Calculated properties

InNb₄C₂P (P6̄m2, hexagonal) was studied in HSE06, where its heat of formation equals -0.78 eV/atom.
Within optPBE-vdW, SnPtS₂Te₂ (P3m1, trigonal) is found to have a heat of formation of -0.40 eV/atom.
NiRu₃Sc₂ (R3̄m, rhombohedral) was studied in optB88-vdW (remark: doubtful: it includes the strain energy of another functional's geometry), where its heat of formation equals -0.45 eV/atom.
Within PBEsol, Ga₃Pt₂Y (P6/mmm, hexagonal) is found to have a heat of formation of -0.82 eV/atom.
Mo3Se4Te2 (P-3m1) was studied in PBEsol (remark: doubtful: it includes the strain energy of another functional's geometry), where its heat of formation equals -0.31 eV/atom.
SnHfScN (P6₃mc, hexagonal) was studied in HSE06 (remark: doubtful: it includes the strain energy of another functional's geometry), where its heat of formation equals -1.24 eV/atom.
Within vdW-DF-C09, ScAgS2 (P-421m) (remark: doubtful: it includes the strain energy of another functional's geometry) is found to have a heat of formation of -1.48 eV/atom.
Al₂Li₂SSe₃ (C2, monoclinic) was studied in r²SCAN+D3(BJ)-ATM (remark: doubtful: it includes the strain energy of another functional's geometry), where its heat of formation equals -1.33 eV/atom.
RhMgKCl₆ (P312, trigonal) was studied in BEEF-vdW, where its heat of formation equals -1.48 eV/atom.
Within PET-OMat-S (machine-learned potential), cobalt digermanide (C2/m, monoclinic) is found to have a heat of formation of -0.13 eV/atom.
IrLaP (P6₃/mmc, hexagonal) was studied in PBEsol, where its heat of formation equals -1.16 eV/atom.
Zr₃HfGe₄Sb₄ (I4mm, tetragonal) was studied in PET-OMAD-S (machine-learned potential), where its heat of formation equals -0.66 eV/atom.
Within LDA, Pt₄VMnTa₂ (Cmmm, orthorhombic) (remark: doubtful: it includes the strain energy of another functional's geometry) is found to have a heat of formation of -0.56 eV/atom.
Within rev-vdW-DF2, Mo₁₀TiTa (P1̄, triclinic) (remark: doubtful: it includes the strain energy of another functional's geometry) is found to have a heat of formation of -0.11 eV/atom.
Within SevenNet-0 (machine-learned potential), Ga₂Ni₃Ge (P3̄m1, trigonal) is found to have a heat of formation of -0.29 eV/atom.
RhIrLa₂ (Fm3̄m, cubic) was studied in HSE06 (remark: doubtful: it includes the strain energy of another functional's geometry), where its heat of formation equals -0.71 eV/atom.
Within PBEsol, Zn₂MgS₂Se (I4̄m2, tetragonal) is found to have a heat of formation of -0.95 eV/atom.
Al₂NbTi₃ (P3̄m1, trigonal) was studied in LDA, where its heat of formation equals -0.33 eV/atom.
La₄C₄SO₃ (Cm, monoclinic) was studied in LDA (remark: doubtful: it includes the strain energy of another functional's geometry), where its heat of formation equals -1.69 eV/atom.
InZnSrGe₂ (Imm2, orthorhombic) was studied in PET-OMAD-S (machine-learned potential), where its heat of formation equals -0.31 eV/atom.
Within LDA, HgTi₂Br₄ (C2/m, monoclinic) is found to have a heat of formation of -1.28 eV/atom.
Ca2Mg2PAsI2 (P2/m) was studied in r2SCAN, where its heat of formation equals -1.33 eV/atom.
Al₆RhTi (P4/mmm, tetragonal) was studied in r2SCAN, where its heat of formation equals -0.47 eV/atom.
AuC₂N₃ (Cmcm, orthorhombic) was studied in LDA (remark: doubtful: it includes the strain energy of another functional's geometry), where its heat of formation equals 0.31 eV/atom.